Calculated properties

r2SCAN+rVV10 gives the band of the rock of CH3 bonded to Si (mixed with the antisymmetric Si-C stretch of CH3 bonded to Si; the 3rd highest in wavenumber of 3 such; 2 modes per cell) at the reacting site before the step O-SiMe3* + HfCl4 → O-HfCl3* + SiMe3Cl (earlier: SiMe3(NMe2) binds at O-H and loses NMe2 as HNMe2) on hydroxylated (101) face of α-cristobalite SiO₂ with 4.9 OH nm⁻² present as single silanols (1.6 nm² cell) (remark: not checked against measurements; less sure, as it couples to atoms that were held) an I_IR per cell (E ⊥ surface) of 0.1 km/mol.